Calculated properties

| formula | symmetry | theory | remark | result |
|---|---|---|---|---|
| AuInSn2 | P-3m1 | GGA-PBE | - | D<sub>calc</sub> 8.300 g/cm³; average nearest-neighbour interatomic distance 2.923 Å; lattice constant a 4.535 Å; lattice parameter c 6.169 Å; average In-site bond length (8 nearest neighbors) 3.203 Å |
| MoCo2Ge | Fm-3m | GGA-PBEsol | doubtful | D<sub>calc</sub> 9.688 g/cm³; average nearest-neighbour interatomic distance 2.517 Å; lattice constant a 5.813 Å; average Mo-site bond length (8 nearest neighbors) 2.517 Å |